{"compound": "wurtzite AlN with Ca on 8.33% of the cation sites and Hf on 8.33% of the cation sites", "system": "(0001) film at +1% biaxial strain, one quasi-random Al40Ca4Hf4N48 cell, uniform polarization reversal through the layered hexagonal structure", "method": "r2SCAN+rVV10", "saddle-point volume per cation site [Å3]": 20.33, "c/a ratio at the transition state": 1.387, "theoretical E_g (at the transition state) [eV]": 2.2}